Calculated properties

rev-vdW-DF2 predicts that an ordered monolayer of the sulfonic acid C10H5F17O3S (R-SO3H → RSO3* + H*, R = 1H,1H,2H,2H-perfluorodecyl, H* on a surface anion) on pristine (001) facet of monoclinic-phase ZrO₂ (grafting density 2.48 molecules/nm², 2 per simulation cell) (remark: this kind of calculation missed its lab check; includes a rearrangement of the surface) has a z_max(molecules) − z_max(uncoated surface), excluding H atoms of 11.4 Å.
rev-vdW-DF2 gives an ordered monolayer of the thiol C7H8S (R-SH → RS* + ½ H2, R = benzyl) on bare NiAl(110) (4.33 molecules per nm², 2 per cell) (remark: this kind of calculation missed its lab check) a z_max(molecules) − z_max(uncoated surface), excluding H atoms of 6.8 Å.
rev-vdW-DF2 gives an ordered monolayer of the carboxylic acid C11H5F17O2 (R-COOH → RCOO* + ½ H2, R = 1H,1H,2H,2H-perfluorodecyl) on bare Cu(110) (2.79 molecules per nm², 1 per cell) (remark: this kind of calculation missed its lab check) a z_max(molecules) − z_max(uncoated surface), excluding H atoms of 11.8 Å.
rev-vdW-DF2 gives an ordered monolayer of the thiol C6H5F9S (R-SH → RS* + H*, R = 1H,1H,2H,2H-perfluorohexyl, H* on a surface anion) on bare (101) surface of anatase TiO₂ (grafting density 2.07 molecules/nm², 2 per simulation cell) (remark: this kind of calculation missed its lab check; protons moved, so the layer isn't quite the equation's product) a z_max(molecules) − z_max(uncoated surface), excluding H atoms of 6.2 Å.